Computed values

Calculations on SnLa$_{3}$CsTe$_{3}$ (P2/m) with r2SCAN+rVV10 yield a shear modulus G of 20 GPa and a Young's modulus E of 51 GPa.
With r2SCAN, we obtain for Al$_{3}$Y$_{8}$AsO$_{19}$ (P2$_{1}$) a shear modulus G of 70 GPa and a Young's modulus E of 180 GPa.
With r2SCAN, we obtain for Zr$_{4}$ScGe$_{3}$ (I4/mcm) a shear modulus G of 59 GPa and a Young's modulus E of 153 GPa.
With r2SCAN, we obtain for TiYSi (P4/nmm) a shear modulus G of 61 GPa and a Young's modulus E of 151 GPa.
With r2SCAN, we obtain for HfNiO$_{4}$ (P2/c) a shear modulus G of 99 GPa and a Young's modulus E of 256 GPa.
With r2SCAN+rVV10, we obtain for GaAl4As5 (Cmc21) a shear modulus G of 44 GPa and a Young's modulus E of 111 GPa.
Calculations on Cs2Cu2TiGeO6 (P21/m) with r2SCAN+rVV10 yield a shear modulus G of 13 GPa and a Young's modulus E of 35 GPa.
Calculations on Al$_{2}$Ti$_{2}$N (R-3m) with r2SCAN yield a shear modulus G of 77.5 GPa and a Young's modulus E of 197 GPa.
With r2SCAN, we obtain for ZnGeSe$_{3}$ (P222$_{1}$) a shear modulus G of 21 GPa and a Young's modulus E of 53 GPa.
With r2SCAN, we obtain for ZrHf$_{2}$YN$_{4}$ (R-3m) a shear modulus G of 158 GPa and a Young's modulus E of 391 GPa.
Calculations on TaSr$_{2}$LiN$_{3}$F (Pbca) with r2SCAN yield a shear modulus G of 49 GPa and a Young's modulus E of 124 GPa.
Calculations on Ga$_{17}$As$_{15}$ (I-43m) with r2SCAN+rVV10 yield a shear modulus G of 33 GPa and a Young's modulus E of 85 GPa.